{"compound": "Y3TaO7(010) (C222_1) contacted by VRh3(100) (Pm-3m)", "method": "r²SCAN+rVV10 with HSE06 band edges", "remark": "this method failed a lab check: a barrier's change between two metals on one substrate", "Ec − EF at the interface [eV]": 2.37, "EF − Ev at the interface [eV]": 2.70}
{"compound": "BaAgP(10-10) (P6_3/mmc) contacted by SrNb4O6(001) (P4/mmm)", "method": "r²SCAN+rVV10 with HSE06 band edges", "remark": "this method failed a lab check: a barrier's change between two metals on one substrate", "Ec − EF at the interface [eV]": 0.101, "EF − Ev at the interface [eV]": 0.634}
{"compound": "InGaN2(100) (Pmc2_1) [wurtzite (11-20)] contacted by Ir2P(110) (Fm-3m)", "method": "r²SCAN+rVV10 with HSE06 band edges", "remark": "this method failed a lab check: a barrier's change between two metals on one substrate", "Ec − EF at the interface [eV]": 0.283, "EF − Ev at the interface [eV]": 1.31}
{"compound": "PtGe/Ge(111) stack", "method": "r²SCAN with HSE06 band edges", "Ec − EF at the interface [eV]": 0.649, "EF − Ev at the interface [eV]": 0.00347}
{"compound": "P63/mmc Zr(0001) on Cc Ga2S3(010)", "method": "r²SCAN+rVV10 with HSE06 band edges", "remark": "this method failed a lab check: a barrier's change between two metals on one substrate", "Ec − EF at the interface [eV]": 1.39, "EF − Ev at the interface [eV]": 1.59}
{"compound": "ZrO2(001) (P4_2/nmc) contacted by TaNi2(001) (I4/mmm)", "method": "r²SCAN+rVV10 with HSE06 band edges", "remark": "this method failed a lab check: a barrier's change between two metals on one substrate", "Ec − EF at the interface [eV]": 1.48, "EF − Ev at the interface [eV]": 4.21}
{"compound": "BaSnF6(11-20) (R-3) contacted by Nb2B3(010) (Cmcm)", "method": "r²SCAN+rVV10 with HSE06 band edges", "remark": "this method failed a lab check: a barrier's change between two metals on one substrate", "Ec − EF at the interface [eV]": 0.844, "EF − Ev at the interface [eV]": 6.91}
{"compound": "CaSe(100) (Fm-3m) contacted by BaNbO3(100) (Pm-3m)", "method": "r²SCAN+rVV10 with HSE06 band edges", "remark": "this method failed a lab check: a barrier's change between two metals on one substrate", "Ec − EF at the interface [eV]": 1.19, "EF − Ev at the interface [eV]": 1.66}
{"compound": "TaN(100)–ML WSSe (S side down) interface", "method": "r²SCAN+rVV10 with HSE06 band edges", "remark": "this method failed a lab check: a barrier's change between two contacts, against spectra", "Ec − EF at the interface [eV]": 0.445, "EF − Ev at the interface [eV]": 1.48}
{"compound": "Ba5Sb4(100) (Cmce) contacted by Al(100) (Fm-3m)", "method": "r²SCAN+rVV10 with HSE06 band edges", "remark": "this method failed a lab check: a barrier's change between two metals on one substrate", "Ec − EF at the interface [eV]": 0.210, "EF − Ev at the interface [eV]": 0.504}
{"compound": "Pt/BeTe(001) stack", "method": "r²SCAN with HSE06 band edges", "remark": "this method failed a lab check: a barrier's change between two contacts on one III–V crystal; this method failed a lab check: a barrier's change between two nitrides or other such compounds on Si or Ge", "Ec − EF at the interface [eV]": 2.10, "EF − Ev at the interface [eV]": 0.305}
{"compound": "LaAlO3(10−10) with a W(110) overlayer", "method": "r²SCAN+rVV10 with HSE06 band edges", "Ec − EF at the interface [eV]": 1.49}
{"compound": "Mo on SiGe(001)", "method": "r²SCAN with HSE06 band edges", "remark": "this method failed a lab check: a barrier's change between two nitrides or other such compounds on Si or Ge", "Ec − EF at the interface [eV]": 0.727, "EF − Ev at the interface [eV]": 0.307}
{"compound": "R-3m Sb(0001) on Fd-3m Si(111)", "method": "r²SCAN+rVV10 with HSE06 band edges", "remark": "this method failed a lab check: a barrier's change between two metals on one substrate", "Ec − EF at the interface [eV]": 0.632, "EF − Ev at the interface [eV]": 0.484, "experiment": "Sb on Si: Schottky barrier for electrons = 0.3 eV (100 to 200 K, n-type, polycrystalline contact, (111) and (100) faces, C-V), Schottky barrier for holes = 0.6 eV (single crystal, (111) face, p-type Si, Sb thickness in monolayer regime, synchrotron core-level spectroscopy)"}
{"compound": "ScPtSb(110) (F-43m) contacted by Ti2AlC(0001) (P6_3/mmc)", "method": "r²SCAN+rVV10 with HSE06 band edges", "remark": "this method failed a lab check: a barrier's change between two metals on one substrate", "Ec − EF at the interface [eV]": 0.674, "EF − Ev at the interface [eV]": 0.103}
{"compound": "amorphous Ti0.6La0.4O1.54N0.17 on 4H-SiC", "method": "r²SCAN with hybrid band edges", "remark": "a learned potential made the glass; this method failed a lab check: barrier for electrons", "conduction band offset (barrier for electrons) [eV]": -0.249}
{"compound": "AlAs(110) (F-43m) contacted by ScSi(010) (Cmcm)", "method": "r²SCAN+rVV10 with HSE06 band edges", "remark": "this method failed a lab check: a barrier's change between two metals on one substrate", "Ec − EF at the interface [eV]": 0.858, "EF − Ev at the interface [eV]": 1.12}
{"compound": "Fm-3m Au(110) on Pnma YCuS2(101), fit 4", "method": "r²SCAN+rVV10 with HSE06 band edges", "remark": "this method failed a lab check: a barrier's change between two metals on one substrate", "Ec − EF at the interface [eV]": 1.33, "EF − Ev at the interface [eV]": 1.32}
{"compound": "Ba3W2O9(11-23) (R-3c) contacted by La(0001) (P6_3/mmc)", "method": "r²SCAN+rVV10 with HSE06 band edges", "remark": "this method failed a lab check: a barrier's change between two metals on one substrate", "Ec − EF at the interface [eV]": 0.419, "EF − Ev at the interface [eV]": 4.50}
{"compound": "KLuS2(10-14) (R-3m) contacted by TiAl(001) (P4/mmm), coincidence cell 3", "method": "r²SCAN+rVV10 with HSE06 band edges", "remark": "this method failed a lab check: a barrier's change between two metals on one substrate", "Ec − EF at the interface [eV]": 0.515, "EF − Ev at the interface [eV]": 2.77}
{"compound": "P-3m1 Ag2F(10-10) on P63/mmc MgMoN2(10-12)", "method": "r²SCAN+rVV10 with HSE06 band edges", "remark": "this method failed a lab check: a barrier's change between two metals on one substrate", "Ec − EF at the interface [eV]": 1.29, "EF − Ev at the interface [eV]": -0.0157}
{"compound": "PrOI(001) (P4/nmm) contacted by Ti2N(210) (P4_2/mnm)", "method": "r²SCAN+rVV10 with HSE06 band edges", "remark": "this method failed a lab check: a barrier's change between two metals on one substrate; 4f levels left out", "Ec − EF at the interface [eV]": 0.893, "EF − Ev at the interface [eV]": 3.43}
{"compound": "Li/AlSb(001) stack", "method": "r²SCAN with HSE06 band edges", "remark": "this method failed a lab check: a barrier's change between two contacts on one III–V crystal; this method failed a lab check: a barrier's change between two nitrides or other such compounds on Si or Ge", "Ec − EF at the interface [eV]": 0.105, "EF − Ev at the interface [eV]": 1.47}
{"compound": "P63/mmc Mg(10-10) on P-31m BaSb2O6(10-11)", "method": "r²SCAN+rVV10 with HSE06 band edges", "remark": "this method failed a lab check: a barrier's change between two metals on one substrate", "Ec − EF at the interface [eV]": 0.215, "EF − Ev at the interface [eV]": 4.65}